* gaseous MoCp2, name: bis(cyclopentadienyl)molybdenum: ωB97M-V without VV10//ωB97X-D3(BJ) permanent electric dipole moment 0.01 D
* gaseous Hf(NHSi(NH2)3)(CH3O)(MeCp)(CH3): ωB97X-D3(BJ) magnitude of the dipole moment 1.97 D
* gaseous Zr(NEt2)2, name: bis(diethylamido)zirconium: ωB97M-V without VV10//ωB97X-D3(BJ) (remark: a ground state's spin is unsure; spin-contaminated) permanent electric dipole moment 0.47 D
* gaseous MoO(NH2)(OH)Cl2: ωB97X-D3(BJ) magnitude of the dipole moment 2.38 D
* gaseous SiBr4: ωB97X-D3(BJ) magnitude of the dipole moment 0.01 D
* gaseous TiCp2H2: PBE0-D3(BJ) permanent electric dipole moment 1.85 D, ε_HOMO -6.95 eV, computed H-L gap 5.24 eV, zero point energy 480.0 kJ/mol, S° at T = 298 K 418 J/(mol K), wavenumber of the strongest IR-active mode in the harmonic approximation 1666 cm^-1
* gaseous TeMe(SiH3), name: methyl(silyl)tellurium: ωB97M-V without VV10//ωB97X-D3(BJ) permanent electric dipole moment 1.10 D
* isolated Br⁰–Rh⁰ atom pair, sign convention: + for a positive Rh end, state: lowest found: scalar-relativistic r2SCAN dipole moment at a separation of 1.5 Å 0.90 D, dipole moment at a separation of 1.6 Å 1.08 D, dipole moment at a separation of 1.8 Å 1.60 D, dipole moment at a separation of 2 Å 2.37 D, dipole moment at a separation of 2.2 Å 3.59 D